Computed values

| Formula | Symmetry | System | Functional | Average distance between Au and its 12 nearest neighbours [angstrom] | Average distance between Cu and its 12 nearest neighbours [angstrom] |
|---|---|---|---|---|---|
| Au3Cu3Pt2 | No. 13 | 2 + 2 superlattice | DFT-r2SCAN | 2.786 | 2.736 |